Calculated properties

Formula & Case & Functional & Wiberg bond order of the new Sc–Cl bond \\
\hline
intermediate for Sc-O bond breaking in aqueous HCl etching of Sc$_2$O$_3$ (cluster model Sc(OH)$_2$(H$_2$O)-OSc(OH)$_2$(H$_2$O)) & 3 further explicit waters, etchant at 1 mol/L, its parts already together, a path on which the metal first binds the new group; at this point: with the bond whole and a new group other than water on the metal & ωB97M-V/SMD//B3LYP-D4 & 0.59 \\